Calculated properties

We ran SevenNet-0 (machine-learned potential) on sodium tantalum oxide (Na4TaO4) (space group I4/m) and found that its elastic tensor component C44 is 22.14 GPa.
We ran HSE06@PBE on ordered ZnS0.75Te0.25 (space group Cm) (at 4 GPa) and found that its theoretical band gap is 1.9 eV.
We ran DFT-PBEsol on BaPt5 intermetallic (space group P6/mmm) and found that its mean density of states in a window of roughly ±0.2 eV centred on E_F is 0.613 states/eV per atom.
When Co2Fe2Ni intermetallic (space group I4mm) is calculated with MEAM (force field), the B_0 is 190 GPa.
We ran B3PW91 on GaIn2P2As (space group Imm2) and found that its theoretical band gap is 1.6 eV.
When a sheet of Sb2Se2Te (-3% biaxial strain in its plane) is calculated with DFT-PBE, the lowest optical phonon frequency at Γ (imaginary shown as negative) is 52.69 cm^-1.
When GeBi2STe3 (space group R3m) is calculated with DFT (LDA), the lowest optical phonon frequency at Γ (imaginary shown as negative) is 38.30 cm^-1.
We ran DFT (LDA) on aluminum fluoride (AlF3) (space group Pm-3m) (+2% biaxial strain in the (001) plane, other dimensions held) and found that its E(ε) − E(0) is 10.12 meV atom⁻¹ and its half-trace of the in-plane stress tensor (compression negative) is 6.864 GPa.
We ran DFT-PBE on lead niobium tin oxide (Pb2NbSnO6) (space group Pmm2) and found that its mass density is 7.310 g/cm3, its average nearest-neighbor distance ⟨d_NN⟩ is 2.059 Å, its length of lattice vector a is 3.964 Å, its b is 8.073 Å, its c-axis length is 5.126 Å and its average of the 5 shortest interatomic distances from the Nb site is 1.962 Å.
We ran DFT-PBE on ordered Si0.5Ge0.5 (space group P3m1) (+0.8% biaxial strain in the (0001) plane) and found that its theoretical min. direct gap is 0.283 eV.
We ran PW91 on ordered Mg0.2Zn0.8S (space group R3m) and found that its theoretical min. direct gap is 2.267 eV.
We ran DFT-PBEsol on lanthanum silver titanium oxide (LaAgTi2O6) (space group P4/mmm) and found that its hole effective mass (harmonic mean over directions) is 1.431 m_e.